cell of 8 TiO₂ units in the α-PbO₂ structure with 2 Ti exchanged for Al and 2 O for F, lowest-energy config. found, stress σ = 0, s.g. P1 by r²SCAN+rVV10 (remark: not checked against measurements; the α-PbO2-type cell's phonons weren't tested) → mean bond length of Al 1.888 Å, effective coordination number of Al 6, mean bond length of Ti 1.924 Å, effective coordination number of Ti 5.3
aqueous [In(NH2OH)(H2O)5]³⁺, octahedral, singlet, ligand bound by 1 O on N, protonated at amine N; ligand, in any protonation state: hydroxylamine by ωB97M-V/SMD//B3LYP-D4 with 12 explicit outer waters → total intrinsic atomic orbital charge on the outer waters 0.92 e